First-principles data

According to QSGW with the vertex, K₂SiAs₂ (Ibam) has a band gap by QSGW with the vertex of 2.30 eV and a least direct gap by QSGW with the vertex of 2.72 eV. According to r2SCAN, the (11-20) facet of HfFe₆Ge₆ (P6/mmm) has a work function of 4.13 eV. At the Meep, on r2SCAN level, CaNiSn₃ (Cmmm) shows a contrast of the mask's dense lines of 92.5 % and a mask's difference in best focus between two pitches of 13.6 nm. According to r2SCAN, Sr₇Bi₃O₂ (I4/mmm) has a magnetic moment of 0.00 μB/atom.